MoSeTe (space group P-3m1)
functional: PBE+D3(BJ)
volume: 21.9 Å³/atom

B2 AlCo (space group Pm-3m)
functional: PET-OMat-S (machine-learned potential)
volume: 11.6 Å³/atom